{"formula": "Te-doped Si3Ge (P-4m2, 1.5×10²¹ cm⁻³, 4.17% of Si sites substituted)", "case": "ordered alloy, periodic array of neutral dopants, site beside 2 Si and 2 Ge, at the undoped r2SCAN lattice, site symmetry mm2, no spin-orbit coupling", "xc": "TASK on r²SCAN geometries", "remark": "not checked against measurements; another form is close in energy, and other methods may prefer it", "shift of the valence band edge on doping (aligned at the host's cores) [eV]": -0.201, "spectral weight kept by the valence band edge [%]": 93, "share of the valence band edge on Te [%]": 5.6, "shift of the conduction band edge on doping (aligned at the host's cores) [eV]": -0.172, "spectral weight kept by the conduction band edge [%]": 91, "share of the conduction band edge on Te [%]": 4.2}
{"formula": "F-43m InP host with magnesium incorporated at 3.12% of the indium lattice positions (6.1×10²⁰ cm⁻³)", "case": "periodically arranged neutral impurities, cell dimensions from r2SCAN+rVV10 for the undoped crystal, no spin-orbit interaction", "xc": "LAK on r²SCAN geometries", "remark": "not checked against measurements", "shift of the valence band edge on doping (aligned at the host's cores) [eV]": 0.036, "spectral weight kept by the valence band edge [%]": 99, "share of the valence band edge on Mg [%]": 0.3, "shift of the conduction band edge on doping (aligned at the host's cores) [eV]": 0.078, "spectral weight kept by the conduction band edge [%]": 98, "share of the conduction band edge on Mg [%]": 0.2}